| compound | symmetry | system | theory | remark | result |
|---|---|---|---|---|---|
| reaction Si3H8* → SiH3SiH2* + SiH3* on Ru/Si-terminated CsCl-type RuSi(110) precovered with 3.1 PF3 per nm² | - | simulation cell of 0.97 nm² in the surface plane | harmonic transition-state theory on rev-vdW-DF2 | this method missed its lab check on clean surfaces' barriers; the saddle has no imaginary mode on a rigid slab; the barrier may be too low, as DFT didn't follow the whole path | log10 of the reaction probability per collision from the gas (300 °C, if the layer doesn't block it) 0.0 |
| the aqueous oxidation of the Si-Si bond of Si(OH)2-Si on an edge of a ten-atom cage cut from silicon and capped with H, as on a (100) face (a cluster model of silicon) by H2O2 with HF | - | 3 further explicit waters, etchant at 1 mol/L, its parts already together, multistep oxidation | r2SCAN-D4/SMD//B3LYP-D4 | this method missed its lab check | Gibbs energy barrier at 25 °C (largest rise from the reactants or any minimum reached first) 57.7 kJ/mol; log10 of the Eyring rate per bond in s⁻¹ (25 °C, 1 mol/L of preassociated etchant) 2.7 |
| GaN (gallium(III) nitride) | - | vacancy-In pair (V$_{\mathrm{Ga}}$–In$_{\mathrm{Ga}}$), charge -2, spin 1/2, about Cs symmetry, nucleus: Ga with 4 N at 1.90 to 1.97 Å, 1.9 Å from the atom with the most spin, mean of 2 alike | DD-PBE0 on HSE06 geometries | - | quadrupole coupling eQVzz/h of ⁶⁹Ga 16.6 MHz; net spin on the atom (in its Voronoi cell) -0.004 electrons |
| theta-aluminium oxide | - | H in an interstitial position (H$_{\mathrm{i}}$), spin-polarized, total moment 1 μB at charge state 0 and 0 μB at charge state -1 | HISS | one charge is never the lowest (negative U); such values missed their lab check | emission width at 0 K (hole capture at charge -1) 0.94 eV |
| rutile GeO$_2$:Nb (P42/mnm) with Nb_Ge on 2.08% of Ge sites, 7.5×10²⁰ cm⁻³ | - | neutral dopants arranged periodically, fixed undoped r2SCAN cell, without spin-orbit interaction | TASK on r2SCAN geometries | not checked against measurements | mean energy of the majority-spin Nb d level in the conduction band (above the valence band edge) 4.40 eV; bottom of the majority-spin Nb d level in the conduction band (above the valence band edge) 4.26 eV; top of the majority-spin Nb d level in the conduction band (above the valence band edge) 4.54 eV; filling of the majority-spin Nb d level in the conduction band 0.0 %; share on Nb of the majority-spin Nb d level in the conduction band 76 % |
| Br:CdSe in the wurtzite (P6₃mc) structure at [Br] = 2.4×10²⁰ cm⁻³, i.e. 1.39% of the Se sites | - | ordered neutral dopants, r2SCAN+rVV10 lattice parameters of the pristine host, spin-orbit coupling neglected | TASK on r2SCAN geometries | the same calculation in HSE06 missed its lab check | calculated change in the band gap (undoped host with as many electrons in jellium) -0.020 eV; rise of the absorption edge (undoped host with as many electrons in jellium) 0.759 eV; optical effective mass (undoped host with as many electrons in jellium) 0.274 m_e; unscreened plasma energy (undoped host with as many electrons in jellium) 1.11 eV |
| H/Ru(0001) (1 ML, fcc hollow) | - | C atom (in C12H33HfN4, which has no bond to the surface; bonded to 2 H, N and C; C-N 1.50 Å, C-C 1.51 Å; one of 3 alike) of reacted Hf(NEtMe)4 (turned into C12H33HfN4 (with H from the slab, with no bond to the surface)), adsorption density 0.63 nm⁻² | RPBE ΔSCF on r2SCAN+rVV10 geometries | not checked against measurements; other products may be lower; the hole is probably overscreened in this small cell | core-level C 1s binding-energy shift (relative to C bonded to 2 H, N and C in gaseous Hf(NEtMe)4, after adding the adsorbate-free surface's work function) 0.78 eV |
| Si (elemental silicon) | - | C-Sn pair (C$_{\mathrm{i}}$–Sn$_{\mathrm{Si}}$), spin-polarized, total moment 0 μB at charge state 0 and 1 μB at charge state -1 | DD-r2SCAN | such values missed their lab check | emission width at 0 K (hole capture at charge -1) 0.12 eV |
| ferroelectric orthorhombic (Pca2_1) ZrO$_2$(111) sandwiched between short-circuited Cr(111) electrodes | - | t = 6 cation planes, Cr (bcc) strained to film, abrupt, single-domain, P relative to Fm-3m fluorite | RPBE on r2SCAN+rVV10 geometries | the same calculation in HSE06 missed its lab check; the electrode is strained by up to 6.5%; an electrode reconstructed; sensitive to spin | electron barrier (interface that the polarization points away from) 0.82 eV; electron barrier (interface that the polarization points toward) 1.17 eV; hole barrier (interface that the polarization points away from) 3.11 eV; hole barrier (interface that the polarization points toward) 2.77 eV |
| reaction WH2Cp2(g) + 4 CH3OH(g) → W(s) + 5 C2H4(g) + 4 HCHO(g) | - | - | CCSD(T) with measured sublimation enthalpies | - | reaction enthalpy at 298 K 3.68 eV |
| monolayer H-MoTe2 on a polar monolayer of CuGaP2Se6 | - | √3×√3 on 1×1 cells, rotated by 30°, the polar layer strained to fit, the polar layer's dipole towards H-MoTe2, which lies on its side with the Cu | HSE06-D3(BJ) on r2SCAN+rVV10 geometries | not checked against measurements; the polarity is only the starting one, as the polar layer doesn't keep both | electrostatic potential step (vacuum above minus below) -0.045 V |
| galena (PbS) | Fm-3m | Sn on S's site | DD-RSH-CAM | - | distance from the Sn atom to its nearest neighbour, S (charge +4) 2.55 Å; displacement of the Sn atom from the lattice site (charge +4) 2.13 Å; distance from the Sn atom to its nearest neighbour, Pb (charge -2) 2.96 Å; displacement of the Sn atom from the lattice site (charge -2) 0.01 Å |
| Ti impurity in a Σ7 [$\bar{1}$11](321) symmetric tilt boundary of FCC Rh | - | substitutional (Rh replaced), solute loading 3.7 atoms per nm² | LAK + Landauer transport | the same calculation in r2SCAN missed its lab check on pure metals' clean boundaries; the solute hardly binds there; the solute's site lies off the boundary plane; may not be converged | specific resistance added to the clean boundary's 0.13 fΩ m²; specific resistance 0.624 fΩ m²; mean electron reflection probability 59.2 %; Landauer conductance per area 0.9484 ×10¹⁵ S/m² |
| bare (110)-oriented RuO$_2$ surface | - | ordered monolayer of the alcohol C4H10O (R-OH → RO* + H*, R = butyl, H* on a surface anion), molecular coverage 3.4 nm⁻², 2 per periodic cell | r2SCAN+rVV10 on rev-vdW-DF2 geometries | this kind of calculation missed its lab check; r2SCAN+rVV10's magnetism here may be an artefact; such changes were mostly too negative; without spin, though the layer may be magnetic | change in work function on coating -0.52 eV |
| SiH2I2 adsorbed on bare β-Si3N4(0001) | - | coverage 0.67 per nm², intact | r2SCAN+rVV10 | the surface is metastable, as it has a lower form; at best metastable, as a reacted form is lower in r2SCAN+rVV10 | shortest bond from adsorbate I to surface Si 2.69 Å; largest change in I-Si bond length on adsorption 0.077 Å; largest change in Si-H bond length on adsorption -0.003 Å |
| extra Y atom in OSG (SiCOH) with a CH3:Si ratio of 1:3 | - | q = +2, midgap Fermi level, mean over the most stable site in each supercell | DD-PBE0 on r2SCAN geometries | not checked against measurements; the glass is a bond-switching model | solution energy (against a free Y atom) -4.42 eV |
| polar orthorhombic (Pca21) ZrO2 with Ga on 6.25% of the cation sites and compensating vacancies on 1.56% of the O sites | - | (111) film at -1% biaxial strain, one quasi-random Zr30Ga2O63 cell, uniform polarization reversal with oxygen crossing the cation planes, through Pbcm | HSE06 on r2SCAN+rVV10 geometries | the polar phase is strongly distorted | calculated band gap (at the transition state) 4.95 eV |
| interstitial C near the interface of SiO2 on 4H-SiC(1-100) | - | 2.4 Å into the 4H-SiC from interface 1, bonded to 1 C + 2 Si at charge +2, bonded to 1 C + 3 Si at charge -2 | hybrid DFT (HSE06) | one site in one model; its depth differs with its charge; this method missed its lab check | vertical level above valence band of 4H-SiC (charge +2 to +1) 1.42 eV; relaxation energy after the vertical transition (charge +2 to +1) 0.60 eV; vertical level above valence band of 4H-SiC (charge +1 to +2) 0.24 eV; relaxation energy after the vertical transition (charge +1 to +2) 0.58 eV; mass-weighted displacement ΔQ between the charge states (+2/+1) 1.4 amu^½ Å |
| rutile TiO$_2$ supercell (16 formula units) with 2 Sc and 1 Mo substituting for Ti atoms | - | lowest-energy arrangement found, fully relaxed cell, space group Fmm2, axes of the ideal rutile cell with a ≤ b | PBEsol on r2SCAN+rVV10 geometries | this method missed its lab check; the rutile cell can't hold a distortion that may lower it; functionals give different space groups | optical permittivity along a 6.96; optical permittivity along b 6.96; optical permittivity along c 8.15 |
| 3.12 cat.% Mg-doped tetragonal Hf$_{0.5}$Zr$_{0.5}$O$_2$ (P42/nmc) with 1.56% compensating plus 1.56% uncompensated vacancies on the O sites | - | cell and ions relaxed to zero stress, single Zr$_{16}$Hf$_{15}$MgO$_{62}$ SQS cell | HSE06 on r2SCAN+rVV10 geometries | not checked against measurements | calculated band gap (counting any defect levels) 2.25 eV |
| atomic oxygen bound to Ir(111) in the presence of 1.9 preadsorbed Cp ligands per nm² | - | simulation cell of 1.61 nm² in the surface plane | optB88-vdW//rev-vdW-DF2 | the same calculation in rev-vdW-DF2 missed its lab check on clean surfaces; the layer has a lower arrangement that the search missed | formation energy (against H2O(g) and H2(g)) 0.40 eV |
| TiCl4 adsorbed on Al-terminated γ-TiAl(110) precovered with 3.7 CH3CH(CH2)CH3 per nm² | - | simulation cell of 1.37 nm² in the surface plane | rev-vdW-DF2 | this method missed its lab check on clean surfaces; the layer rearranges into a higher form than its reference, and a lower one may exist; may include a further rebuilding of the surface | adsorption energy (negative if bound) -0.71 eV; change in adsorption energy from the clean surface (positive if weaker) 1.74 eV |
| aqueous cleavage of the Al-O bond of Al(OH)2(H2O)-OSi(OH)3 (a cluster model of a silicate of Al) by acetic acid | - | plus 3 explicit H2O, etchant conc. 1 M, route beginning with attachment of the incoming group to the metal | r2SCAN-D4/SMD//B3LYP-D4 | this method missed its lab check; in ωB97M-V/SMD it lies below a neighboring minimum, so is no barrier from that side; includes the metal's uptake of water; the metal may hold too few waters; forms with a further bridge, which can be much lower, were left out | Gibbs energy of the second transition state relative to the separated reactants (H transfer, 25 °C) -21.7 kJ/mol |
| surface obtained by adding 7.2 Cl atoms per nm² to bare Mo(110) | - | recoil ejection of MoCl from the surface, MoCl with its shared ligands kicked outward normal to the surface, its Mo bonded to 10 surface Mo and 1 surface Cl atoms, its Cl atoms making 2 bonds to surface Mo, Mo 1.90 Å under the uppermost atom, 0.84 nm², 0 K, one run at 10.42 eV recoil | r2SCAN molecular dynamics | - | gain in potential energy (at 148.44 fs) 8.06 eV; gain in potential energy (at 197.56 fs) 8.12 eV; gain in potential energy (at 255.61 fs) 8.41 eV |